Calculated properties

* fluorinated monoclinic HfO2(-111), with 18.3 F per nm², surface Hf atom (bonded to 5 F and O, and to N of the adsorbate; 0.1 Å below the adsorbate-free surface's top heavy atom) beside intact adsorbed SiMe3(NMe2), coverage 0.76 per nm²: r2SCAN on r2SCAN+rVV10 geometries (remark: the surface is metastable, as it has a lower form; a bond of the surface opens) Q_Bader of Hf (ground state) 2.72 e, Bader atomic charge q(Hf) in the core-hole final state, hole charge counted 2.88 e